First-principles data

Calculations on a N_C center (site 3 of 3) in Zr8C4O3 (#12) (1 of 8 replaced) with HSE12s+SOC yield a near-Fermi-level density of states (DOS, window half-width ≈ 0.4 eV) of 0.311 states/eV per atom.
Calculations on a Zn_Ag^0 center in MgAgZn2 (#119) (32 atoms per supercell) with HSE12 yield a near-Fermi-level density of states (DOS, window half-width ≈ 0.4 eV) of 0.217 states/eV per atom.
Calculations on a (010)-oriented film of PdZn5 (≈12 Å thick, Zn → Mg substitution at the outermost Zn sites) with r²SCAN (remark: doubtful) yield a near-Fermi-level density of states (DOS, window half-width ≈ 0.2 eV) of 0.276 states/eV per atom.
Calculations on V5MoFe4 (P4/mmm) with GGA-PBEsol yield a magnetic moment per atom of 0.24 μB per atom.
Calculations on a Vac_Te^0 center in Ti4BTe2 (#87) (pure-element reservoirs, 28-atom supercell) with r2SCAN+SOC (remark: doubtful: it includes the strain energy of another functional's geometry) yield a ΔE_f of 3.39 eV.
With GGA-PBEsol, we obtain for a (010)-oriented film of RhCu5 (≈7 Å thick, Cu → Ag substitution at the outermost Cu sites) a mean NN distance of 2.512 Å, an out-of-plane distance between the outermost atoms of 6.811 Å and a distance from a substituted site to the nearest host atom in the film of 2.554 Å.
With SevenNet-l3i5 (machine-learned potential), we obtain for a Se_i^0 center in HgZn3SSe3 (#1) (pure-element reservoirs, 32-atom supercell) a ΔE_f of 1.58 eV.
Calculations on a (100)-oriented Ti2Pd2In surface (#127) (14.7 Å thick layer) with HSE (remark: doubtful: it includes the strain energy of another functional's geometry) yield a surface energy γ of 1.87 J/m2.
Calculations on a W_Ba center in trigonal barium silicide (#164) (1 of 9 replaced) with rev-vdW-DF2 yield a near-Fermi-level density of states (DOS, window half-width ≈ 0.4 eV) of 0.441 states/eV per atom.
Calculations on a Vac_Se^0 center (3-fold site) in Cs2Li2ThSe4 (#12) (pure-element reservoirs, 27-atom supercell) with r²SCAN yield a ΔE_f of 5.07 eV.
Calculations on the (001) surface of Fe5Al6 (Immm) (5.9 Å film) with GGA-PBEsol yield a work function of 4.62 eV.
Calculations on a Vac_N^0 center in CsCdN3O6 (#146) (33 atoms per supercell) with SCAN+rVV10 yield a total magnetic moment per cell of 1 μ_B and a maximum site-projected spin moment of 0.443 μ_B.
Calculations on a (110)-oriented Ni5CuAl4 surface (#123) (8.1 Å thick layer) with HSE (remark: doubtful: it includes the strain energy of another functional's geometry) yield a surface energy γ of 1.75 J/m2.
With DFT-LDA, we obtain for a sheet of Pb2GeBr6 (P-31m) (4 layers) a m_h* (harmonic average over directions) of 1.614 m0.
With r2SCAN+D3(BJ), we obtain for Ca2Cu3Ga (#194) a near-Fermi-level density of states (DOS, window half-width ≈ 0.4 eV) of 0.425 states/eV per atom.
With TASK, we obtain for a (100)-oriented Sr2ZnSb2 surface (#36) (9.2 Å thick layer) an electron affinity of 1.70 eV.
With r²SCAN, we obtain for a (10-10)-oriented film of CoPt2O6 (roughly 13 angstroms thick, using the ordered phase's crystallographic axes) a near-Fermi-level density of states (DOS, window half-width ≈ 0.2 eV) of 0.451 states/eV per atom, a degree of spin polarisation around E_F of -57.44 % and a maximum site-projected spin moment of 2.887 μ_B.
With GGA-PBEsol, we obtain for a neutral Ge vacancy (site 9 of 9) in Sn7Ge9 (P3m1) (48-atom cell, Ge-rich) (remark: doubtful) a ΔE_f of 1.16 eV.
Calculations on a (10-11)-oriented Ag4Cu surface (#166) (9.8 Å thick layer) with HSE yield a work function of 4.13 eV.
With r²SCAN, we obtain for Mg3ZnGa2P2N8 (#1) a m_h* (harmonic average over directions) of 1.336 m0, an isotropic shear modulus μ (Hill approximation) of 95.49 GPa, a Young's modulus (Voigt–Reuss–Hill average) of 242.9 GPa, a Mg2GaPN4–Zn2GaPN4 mixing energy (Pmn21 endmembers as reference) of -1.930 meV per atom, an isotropic Poisson ratio (VRH) of 0.272 and a polycrystalline P-wave velocity of 8.409 km s⁻¹.
Calculations on ZrWCoSi2 (#119) with HSE yield a magnetic moment per atom of 0.50 μB per atom.
Calculations on BaTaNb3O6 (#139) with SevenNet-l3i5 (machine-learned potential) yield an isotropic shear modulus μ (Hill approximation) of 79.91 GPa, a Young's modulus (Voigt–Reuss–Hill average) of 207.6 GPa, a highest Gamma-point phonon wavenumber of the calculated cell of 597.8 cm^-1, a BaNb4O6–BaTa4O6 mixing energy (P4/mmm endmembers as reference) of -16.74 meV per atom, an isotropic Poisson ratio (VRH) of 0.299 and a polycrystalline P-wave velocity of 6.015 km s⁻¹.
With GGA-PBEsol, we obtain for a Sn_i^0 center in Sn3Sb4 (#215) (28-atom supercell, Sb-rich conditions) a ΔE_f of 0.52 eV.
With GGA-PBEsol, we obtain for NbPt (#51) an atomic volume of 15.9 Å^3/atom.
Calculations on Ag2CuTaTe4 (#111) with PET-OMat-S (machine-learned potential) yield a bulk modulus B_0 of 21 GPa.
With PET-OMAD-S (machine-learned potential), we obtain for Pd6CuZn2 (Fmmm) an isotropic shear modulus μ (Hill approximation) of 53.31 GPa, a Young's modulus (Voigt–Reuss–Hill average) of 145.0 GPa, an isotropic Poisson ratio (VRH) of 0.360, a polycrystalline P-wave velocity of 4.682 km s⁻¹, a shear sound speed (polycrystalline) of 2.188 km s⁻¹ and a Debye temperature Θ_D from the average sound velocity of 305.8 K.
Calculations on a Zr_Sc center in ScRhAu2 (#123) (1 of 8 replaced) with r2SCAN+SOC (remark: doubtful: it includes the strain energy of another functional's geometry) yield a ΔE_sub of 0.75 eV.
Calculations on a Si_Ga center in Ca4Ag2InGa (#166) (1 of 4 replaced) with r²SCAN yield a near-Fermi-level density of states (DOS, window half-width ≈ 0.4 eV) of 0.566 states/eV per atom.
Calculations on a Ni_Mn center in Li2MnBr5 (#8) (1 of 4 replaced) with PET-OMat-S (machine-learned potential) yield a ΔE_sub of 1.83 eV.
Calculations on a Vac_Se^0 center (site 3 of 5) in Hf4SnSe10 (#12) (30 atoms per supercell) with r2SCAN+D3(BJ) yield an average outward breathing displacement of the defect's nearest neighbours of 0.291 Å and a maximum host-atom displacement Δr_max of 0.368 Å.
With GGA-PBEsol, we obtain for PtPd5Cu6 (Cmmm) an atomic volume of 13.0 Å^3/atom.
Calculations on the (100) surface of NiAgZn4 (C2/m) (17.2 Å film) with GGA-PBEsol (remark: doubtful) yield a near-Fermi-level density of states (DOS, window half-width ≈ 0.2 eV) of 0.292 states/eV per atom.